At the r2SCAN meta-GGA level, TiCrSi₃C₅ [P3m1, no. 156] shows a max. atomic spin moment m_s of 1.936 μB. At the r²SCAN+rVV10 level, PtMnS₄ [P2/m, no. 10] (remark: not the ground state) shows a max. atomic spin moment m_s of 3.156 μB. According to DFT (PBEsol), AgMnInS3 [P1] has a max. atomic spin moment m_s of 3.956 μB. According to LDA+U, GdGaO₃ [R3̄c, no. 167] has a max. atomic spin moment m_s of 6.865 μB. According to r²SCAN+rVV10, defect chalcopyrite MnGa₂S₄ (biaxially strained by +1.5% in the (001) plane) has a max. atomic spin moment m_s of 4.354 μB, an energy relative to the unstrained structure of 1.470 meV per atom and a mean in-plane stress σ_∥ (positive = tensile) of 0.724 GPa. According to mBJ, Cs₂MoOF₅ [I4mm, no. 107] (biaxially strained by -1.2% in the (001) plane) has a max. atomic spin moment m_s of 0.940 μB. According to r²SCAN+rVV10, ZnMnF6 [R-3] (on the lattice of ZnIrF6) has a max. atomic spin moment m_s of 2.586 μB. At the r2SCAN meta-GGA level, Ca₅VO₆ [C2/m, no. 12] (+2% uniaxial deformation along [010]) (remark: not the ground state) shows a max. atomic spin moment m_s of 2.408 μB, an energy relative to the unstrained structure of 3.154 meV per atom and a uniaxial normal stress (compression negative) of 3.862 GPa.